Calculated properties

We ran optB88-vdW//r²SCAN+rVV10 on the reaction Hf(NMe2)4 → C8H23HfN4* + H* (by C-H scission; Hf(NMe2)4 = tetrakis(dimethylamido)hafnium) at a full inhibitor layer of bis(dimethylamino)dimethylsilane (bound by SiMe2(NMe2)2 → SiC6H17N2* + ½ H2; 1.9 per nm²), less one molecule per cell, on Ru(0001) (clean surface) (simulation cell cross-section 1.57 nm²) (remark: not checked against measurements; an unconfirmed saddle) and found that its saddle-point energy relative to the isolated reactants is -0.40 eV, its activation barrier relative to the adsorbed state is 0.95 eV and its ΔETS = ETS(with inhibitor) − ETS(without inhibitor), best site on each surface is 2.32 eV. We ran r²SCAN+rVV10 on the reaction O-AlMe2* + OH → O-AlMe(CH2)* + H2O (hydrogen abstraction by a radical; following O-H* + AlMe3 → O-AlMe2* + CH4; the grafted Al is bonded to one O and one OH of the surface) on α-cristobalite SiO2(101) with 4.9 single silanols per nm² (1.63 nm² cell) (remark: not checked against measurements) and found that its reaction energy after byproduct desorption, relative to the separated reactants is -0.89 eV, its reaction energy ΔEr before product desorption, referenced to the separated reactants is -1.09 eV and its E_des of the gas-phase product is 0.21 eV. When a Zn atom (bonded to 4 O; 2.60 Å from the defect) at interstitial H (charge +1; as a hydroxyl; nearest metals In at 2.6 Å, Zn at 2.6 Å, In at 2.7 Å, In at 2.9 Å and In at 3.0 Å) in a-In-Zn-O (cation ratio In:Zn = 1:1) is calculated with HSE06 on r²SCAN geometries (remark: such values missed their lab check; a learned potential made the glass; includes a lasting rearrangement of the glass), the C_Q(⁶⁷Zn) is -24.1 MHz. We ran r²SCAN+rVV10 on the reaction Si-Si + HCl → Si-Cl + H-Si of one molecule with one Si-Si bond in amorphous SiC:H dielectric whose H atomic fraction is 42% (represented by Si40C44H60) (site-averaged over 3 representative bonds) (remark: barely checked against measurements; the glass is a bond-switching model; probably about 0.2 eV too low, to judge by coupled cluster on molecules; many such bonds gave no path) and found that its ΔE‡ (relative to the separated gas molecule and glass) is 1.62 eV and its barrier to reaction from the molecule's energetically most favourable state beside the bond is 1.50 eV. We ran HSE06 on r²SCAN+rVV10 geometries on wurtzite GaN alloyed with B at 4.17% of the cation sites ((0001) film, in-plane biaxial strain -1%, a single quasi-random Ga46B2N48 configuration, best (lowest) unconstrained path found for reversing P in 48 f.u.) and found that its calculated band-gap energy (at the transition state) is 3.40 eV. We ran r²SCAN+rVV10 on HO2 adsorbed on hydroxylated α-Al2O3(0001), with 15.3 bridging OH per nm² (coverage 0.73 per nm², intact) (remark: not checked against measurements) and found that its binding energy to the surface (negative if bound) is -0.98 eV. When the methanol/Pd(111) adsorption system with a clean substrate surface (adsorbed without dissociation, 0.95/nm²) is calculated with r²SCAN+rVV10 (remark: this method missed its lab check), the binding energy to the surface (negative if bound) is -0.69 eV. We ran r²SCAN+rVV10 on Ga-doped, O-deficient tetragonal Hf0.5Zr0.5O2 (P42/nmc) with Ga on 6.25% of cation sites and compensating vacancies on 1.56% of O sites (zero external stress, random alloy modelled by one Hf15Zr15Ga2O63 SQS) and found that its average Bader charge of Ga is 1.99 e, its average Bader charge of Hf is 2.73 e, its average Bader charge of Zr is 2.70 e and its average Bader charge of O is -1.35 e. When an O-site vacancy at the (010)-plane 180° domain wall in Pca2₁ orthorhombic HfO2 (with the tetragonal pattern kept and the polar layers in register, at -1% biaxial strain across the polar axis, charge +2, defect at (0.25, 0.75, 0.25) of the non-polar parent's cell, 3-fold O site, one defect per 53 Å² of wall, wall moving with oxygen staying in its cation tetrahedron) is calculated with HSE06 on r²SCAN+rVV10 geometries (remark: not checked against measurements; the wall slides freely from some places; uncorrected for its images' field, which can attract the wall), the overall barrier to wall passage through the defect, lower-barrier direction is 0.771 eV and the ΔE_barrier for the DW to pass the defect, overall, harder direction is 0.792 eV. We ran RPBE on diffusion of germanium atoms along the Σ9 coincidence-site-lattice symmetric tilt boundary (221)[1-10] in fcc gold (remark: the same calculation in r2SCAN missed its lab check) and found that its energy of the segregated solute minus that at its most stable site in bulk Au is -0.24 eV. When one Br atom replacing one Al atom 4.7 Å under the Al-terminated (001) face of theta-phase CuAl2 is calculated with RPBE on rescaled rev-vdW-DF2 geometries (remark: the same calculation in rev-vdW-DF2 missed its lab check on pure metals), the E_f(Br_Al) vs. HBr(g) − 0.5 H2(g) and solid Al is 2.45 eV. We ran r²SCAN+rVV10 on wurtzite Ga0.75Sc0.25N with B on 4.17% of the cation sites (stress-free, one quasi-random Ga34Sc12B2N48 cell, single domain) (remark: not checked against measurements) and found that its elastic stiffness constant C11 is 307 GPa, its elastic stiffness constant C12 is 146 GPa, its elastic stiffness constant C13 is 123 GPa, its elastic stiffness constant C33 is 269 GPa and its elastic stiffness constant C44 is 84 GPa. When H at an interstitial site in amorphous In-Ga-Zn oxide (In:Ga:Zn = 2:1:3 at. ratio) (Fermi level at the conduction band edge, relative to ½H2) is calculated with DD-PBE0 (remark: a learned potential made the glass; the activation energy is too high, to judge by measurements), the SD over samples of E_f,min + Em,LR, q = +1 is 0.11 eV. We ran r²SCAN-D4//ωB97X-D3(BJ) on the vapor-phase abstraction reaction of Al(CH3)3 with hydrogen atoms producing Al(CH2)(CH3)2 and H2 and found that its enthalpy change of the reaction at 298 K is -34.7 kJ/mol. We ran ωB97M-V//ωB97X-D3(BJ) on the gas-phase fragmentation of CFBrI⁺ to F⁺ and neutral CBrI (remark: not checked against measurements) and found that its ΔE of dissociation at 0 K is 13.98 eV. When a stack of MoS2, MoS2 and WS2 (bottom to top) in AbA BcB CbC stacking (atomic planes listed from the bottom, A/B/C for anions, layers strained to share one in-plane unit cell) is calculated with r²SCAN+rVV10 (remark: not checked against measurements), the VB edge position at Γ relative to E_vac on the upper side is -5.532 eV, the wavefunction weight on layer 1 from the bottom at the valence band edge Ev is 13 %, the wavefunction weight on layer 2 from the bottom at the valence band edge Ev is 52 %, the wavefunction weight on layer 3 from the bottom at the valence band edge Ev is 34 %, the EC(K) − E_vac,top is -4.411 eV and the layer-projected weight of the conduction band minimum (CBM) on layer 1 from the bottom is 100 %. We ran r²SCAN-D4//ωB97X-D3(BJ) on the gas-phase ion-pair formation e⁻ + HC3N → NCCC⁻ + H⁺ + e⁻ (parent molecule: cyanoacetylene) (remark: not checked against measurements) and found that its 0 K thermochemical threshold energy is 14.98 eV. We ran rev-vdW-DF2 on C2H5 adspecies on the Al termination of Al3Ti(110) and found that its smallest bond length between C of the adsorbate and Al of the surface is 2.02 Å, its maximum C-H bond length within the adsorbate is 1.11 Å and its C–C bond distance in the adsorbate is 1.53 Å. We ran harmonic transition-state theory on rev-vdW-DF2 on CNH2* → CNH* + H* on the Mo/N-terminated β-Mo2N(001) surface (remark: this method missed its lab check on barriers) and found that its log10 of the rate constant of the forward reaction in s⁻¹ at 200 °C is 1.0, its log10 of the rate constant of the forward reaction in s⁻¹ at 300 °C is 3.2 and its log10 of the rate constant of the forward reaction in s⁻¹ at 400 °C is 4.8. We ran rev-vdW-DF2 on Ta(110) with one top-layer Ta atom replaced by Br (Br displaced from the lattice site after relaxation) and found that its Δz of Br from the topmost clean-surface atoms (positive outward) is 1.65 Å, its off-site relaxation distance of bromine is 2.12 Å, its distance between Br and the closest Ta atom is 2.67 Å, its Bader net atomic charge Q(Br) is -0.64 e and its maximum host-atom displacement is 0.19 Å. When an O atom (bonded to 1 In, 1 Ga and 2 Zn at 1.95 to 2.25 Å) in amorphous InGaZnO4 generated with a cooling rate of 270 K/ps (defect-free quenched configuration #5) is calculated with r²SCAN with semicore states (remark: such values missed their lab check; a learned potential made the glass), the nuclear quadrupole coupling constant C_Q of ¹⁷O is 1.88 MHz. When the Si(NH2)2(OH)-N(SiH3)2 + H3PO4 reaction in water (Si–N bond breaking, silicon nitride cluster model) (3 extra explicit H2O, [etchant] = 1 M, associative pathway) is calculated with r²SCAN-D4/SMD//B3LYP-D4 (remark: this method missed its lab check; the change with temperature is unreliable; probably overstates the barrier, as another protonated group would leave first; ωB97M-V's Si-N barriers are far below those from measured etch rates), the log10 of the Eyring rate constant per bond (s⁻¹) at 80 °C and 1 M etchant is 5.5 and the log10 of the Eyring rate constant per bond (s⁻¹) at 160 °C and 1 M etchant is 6.8. We ran DFT-r2SCAN on the O-site N dopant in amorphous InGaZnO (In/Ga/Zn = 3/2/1) (charge +1, as N bonded to an O, with O bonded to Ga at 1.97 Å, In at 2.58 Å, and N bonded to Zn at 1.92 Å, Ga at 1.93 Å, In at 2.31 Å) (remark: a learned potential made the glass) and found that its length of the O–N bond is 1.535 Å, its maximum harmonic wavenumber ν̃_max of the defect atoms, host held fixed is 748 cm-1, its QTAIM charge of that O atom is -0.90 e and its QTAIM charge of that N atom is -0.92 e. When the gas-phase dissociative ionization e⁻ + Te(SiMe3) → Te + SiMe3⁺ + 2 e⁻ is calculated with B2GP-PLYP-D3(BJ)//ωB97X-D3(BJ) (remark: not checked against measurements), the 0 K thermochemical threshold energy is 9.08 eV.